DFT results

- GdFe4Al8 intermetallic (I4/mmm, #139), -0.8% biaxial strain in the (001) plane: DFT (r2SCAN) magnetic moment per atom 1.05 μB per atom
- OSe5Sr2Zr2 (Amm2, #38): DFT (PBE) volume per atom 27.4 A^3/atom